Simulation summary

| formula | functional | remark | Gibbs free energy change of the reaction at 500 K and 1 bar [kJ/mol] | Gibbs free energy change of the reaction at 700 K and 1 bar [kJ/mol] |
|---|---|---|---|---|
| gas-phase reaction Mo(CO)5(PH3) → Mo(CO)4(PH3) + CO | ωB97M-V//PBE0-D3(BJ) | this method missed its lab check | 77 | 44 |
| the gas-phase reaction Ti(SiH3)(OMe)3 → Ti(OMe)3 + SiH3 | ωB97M-V//PBE0-D3(BJ) | not checked against measurements | 106 | 70 |